Task: estimate the r2SCAN+U result for CaMn2SnO6 in R3 (at 300 K).
Answer: phonon frequency at which cumulative κ_lat reaches 50% of the total 68 cm^-1 and phonon frequency at which cumulative κ_lat reaches 90% of the total 164 cm^-1

Q: What does HSE06+SOC give for holes in In2TiO5 in Pnma (remark: The holes are so heavy that they may hop rather than move in bands, which the calculation assumes)?
A: The Seebeck coefficient α for a doping density of 1e+18/cm³ at 600 K is 854 uV/K, the Seebeck coefficient α for a doping density of 1e+19/cm³ at 600 K is 655 uV/K, the Seebeck coefficient α for a doping density of 1e+20/cm³ at 600 K is 457 uV/K and the Seebeck coefficient α for a doping density of 1e+21/cm³ at 600 K is 260 uV/K.

Task: estimate the r2SCAN+SOC result for hole carriers in N2H7GaF4 in C2/m.
Answer: Seebeck coefficient α for a doping density of 1e+18/cm³ at 300 K 752 uV/K, Seebeck coefficient α for a doping density of 1e+19/cm³ at 300 K 554 uV/K, Seebeck coefficient α for a doping density of 1e+20/cm³ at 300 K 355 uV/K and Seebeck coefficient α for a doping density of 1e+21/cm³ at 300 K 153 uV/K

Q: What does r2SCAN+U give for CrInMgO4 in P4_122 (300 K)?
A: The phonon frequency at which cumulative κ_lat reaches 50% of the total is 58 cm^-1 and the phonon frequency at which cumulative κ_lat reaches 90% of the total is 105 cm^-1.